CeLiCsS3 (P2_1/m, monoclinic) by r2SCAN+rVV10 -> electron m* (∥ b) 28 mₑ
SrLa3Rh (P63/mmc) by r2SCAN meta-GGA -> average Bader volume of Sr 29.6 Å³, average Bader volume of La 43.0 Å³, average Bader volume of Rh 32.0 Å³
Sr2Pd5Pt5 (Pmmm) by r2SCAN meta-GGA -> average Bader volume of Sr 17.2 Å³, average Bader volume of Pd 17.2 Å³, average Bader volume of Pt 20.4 Å³
TcUS3 (Pnma, orthorhombic) by HSE06 hybrid DFT -> calculated minimum direct energy gap 0.48 eV